DFT results

[r²SCAN] bcc Mo asymmetric Σ75 (3 4̄ 0)/(2 1̄1 10) GB, 52.2° misorientation, with interstitial F, site ranked 41 of 129 from the most stable by a learned potential, 0.67 solute atoms per nm² (remark: not checked against measurements; it moved off that site as it relaxed): energy of segregation from the most favorable bulk Mo site (negative for exothermic segregation) = -2.49 eV